Calculated properties

When the point defect V_K[0] in KAuS3 in C2/c (relative to the pure elements, supercell of 30 atoms) is calculated with DFT (PBEsol), the E_f is 3.1 eV.